According to r2SCAN+rVV10 with HSE06 band edges, a P63/mmc Cr2AlC(0001)/Fd-3m Si(111) stack (remark: this method failed a lab check: a barrier's change between two metals on one substrate) has an electron barrier of 0.26 eV and a hole barrier of 0.85 eV.

According to r²SCAN, Ga_Si at the ZrSi(001)/Si(111) interface (1.95×10¹⁴ per cm²) (remark: an idealized interface; this method failed its lab check) has an electron barrier of 0.58 eV and a hole barrier of 0.20 eV.

According to r2SCAN with HSE06 band edges, a Ti2Pd/O-terminated diamond(001) stack (remark: this method failed its lab check) has an electron barrier of 2.95 eV and a hole barrier of 2.35 eV.

According to r2SCAN with HSE06 band edges, MgRh on 4H-SiC(000-1) (remark: this method failed its lab check) has an electron barrier of 1.91 eV and a hole barrier of 1.22 eV.